DFT results

Within r²SCAN, TaVPt6 (Cmmm) (+1.6% biaxial strain in the (001) plane) (remark: without LO-TO splitting) is found to have a top zone-centre optical mode of 190 cm⁻¹. Mo2 Nb1 Rh1 Ta2 (I4/mmm) was studied in r2SCAN+SOC, where its DOS near E_F (about ±0.4 eV) equals 0.630 states/eV per atom and its mixing energy relative to Ta3Mo2Rh and Nb3Mo2Rh in the P4/mmm structure equals 1.836 meV per atom.